Computed values

When PdAu3Cu2In3 [P-62m, #189] is calculated with r2SCAN meta-GGA, the density of states within about 0.2 eV of the Fermi energy is 0.336 states/eV per atom.
When BaCaZn(110) [P4/mmm, #123] (10.9 Å film) is calculated with SOGGA, the density of states within about 0.2 eV of the Fermi energy is 1.141 states/eV per atom.
When BaPtPdIn2 [P4/nmm] is calculated with DFT (PBEsol) (remark: doubtful), the density of states within about 0.2 eV of the Fermi energy is 0.615 states/eV per atom.
When TaWMo3(010) [Cm, #8] (8.9 Å film) is calculated with DFT (PBEsol), the density of states within about 0.2 eV of the Fermi energy is 0.763 states/eV per atom.
When a free-standing 2D crystal of TiMoSe4 [C2/m, #12] (2 layers) is calculated with optB86b-vdW, the density of states within about 0.2 eV of the Fermi energy is 0.626 states/eV per atom.
We ran MGGAC on the (110) face of LaSb (lanthanum monoantimonide) [P4/mmm, #123] (14.6 Å film) (remark: doubtful) and found that its density of states within about 0.2 eV of the Fermi energy is 0.396 states/eV per atom.
We ran DFT (PBEsol) on HfV2B6(10-10) [P6/mmm, #191] (18.2 Å film) and found that its density of states within about 0.2 eV of the Fermi energy is 0.387 states/eV per atom.
When Pd4Ag(110) [Immm, #71] (9.0 Å film) is calculated with HISS, the density of states within about 0.2 eV of the Fermi energy is 0.643 states/eV per atom.
We ran optB88-vdW on PdAu2Cu2Zn2 [C2/m] and found that its density of states within about 0.2 eV of the Fermi energy is 0.283 states/eV per atom.
We ran HSE06 hybrid DFT on the (100) surface of Ta8W [I4/mmm] (9.8 Å film) and found that its density of states within about 0.2 eV of the Fermi energy is 0.697 states/eV per atom.
We ran DFT (PBEsol) on MnP-type palladium monogermanide and found that its density of states within about 0.2 eV of the Fermi energy is 0.254 states/eV per atom.
When CaPtAl(010) [Pbcm, #57] (7.5 Å film) is calculated with r2SCAN+SOC (remark: doubtful), the density of states within about 0.2 eV of the Fermi energy is 0.443 states/eV per atom.
We ran r2SCAN+SOC on LaCuZnGa2(100) [I-4m2, #119] (6.4 Å film) (remark: doubtful) and found that its density of states within about 0.2 eV of the Fermi energy is 0.621 states/eV per atom.
We ran OFR2 on the (100) surface of MgRh2Ni [I-4m2] (7.5 Å film) and found that its density of states within about 0.2 eV of the Fermi energy is 1.248 states/eV per atom.
When the (101) surface of Ru2IrSi3 [P4/mmm] (11.2 Å film) is calculated with HSEsol, the density of states within about 0.2 eV of the Fermi energy is 0.156 states/eV per atom.
We ran r2SCAN meta-GGA on VCr2Mn(110) [F-43m, #216] (4.0 Å film) (remark: doubtful) and found that its density of states within about 0.2 eV of the Fermi energy is 0.718 states/eV per atom, its degree of spin polarisation around EF is -57.81 % and its max. atomic spin moment ms is 3.498 μ_B.
We ran vdW-DF-cx on W7Ni6(10-11) [R-3m, #166] (12.2 Å film) and found that its density of states within about 0.2 eV of the Fermi energy is 1.015 states/eV per atom.
We ran r2SCAN+D3(BJ)-ATM on the (110) surface of Hf4PdCu [P4/mmm] (9.0 Å film) and found that its density of states within about 0.2 eV of the Fermi energy is 0.843 states/eV per atom.
We ran HISS on Ta5WMo4 [P4/mmm, #123] and found that its density of states within about 0.2 eV of the Fermi energy is 0.636 states/eV per atom.
When the (0001) face of CaIrO3 (calcium iridate) [R-3, #148] (19.4 Å film) is calculated with HSE06 hybrid DFT, the density of states within about 0.2 eV of the Fermi energy is 0.100 states/eV per atom, the degree of spin polarisation around EF is -100 % and the max. atomic spin moment ms is 0.587 μ_B.
When Mo2RhNi(100) [I4/mmm, #139] (5.6 Å film) is calculated with DFT (PBEsol), the density of states within about 0.2 eV of the Fermi energy is 1.320 states/eV per atom.
We ran DFT-LDA on TaCoNiAl(110) [F-43m, #216] (4.2 Å film) and found that its density of states within about 0.2 eV of the Fermi energy is 1.173 states/eV per atom.
We ran DFT (PBEsol) on Sc2Ni2Si [C2/c, #15] and found that its density of states within about 0.2 eV of the Fermi energy is 0.673 states/eV per atom, its modulus of rigidity (Hill average) is 46.41 GPa, its E_Hill is 124.4 GPa, its Poisson's ratio νH in the Hill approximation is 0.341, its longitudinal sound speed in the polycrystalline material is 6.055 km/s and its vt (polycrystal) is 2.977 km/s.
When Fe2PtPdNi2(101) [P4/mmm, #123] (7.7 Å film) is calculated with HSE06 hybrid DFT, the density of states within about 0.2 eV of the Fermi energy is 0.367 states/eV per atom, the degree of spin polarisation around EF is -30.44 % and the max. atomic spin moment ms is 3.511 μ_B.